DFT results

Task: estimate the PET-OMat-S (machine-learned potential) result for AlGa₃P₄ (Pmm2) (-1% axial strain in the [001] direction).
Answer: energy relative to the unstrained cell 0.593 meV/atom and uniaxial stress, positive in tension -0.888 GPa

Q: What does DFT (PBE) give for CsLaS2 (R-3m) (+1.5% shear strain between [0001] and [1-100])?
A: The energy relative to the unstrained cell is 0.430 meV/atom and the shear stress is 0.282 GPa.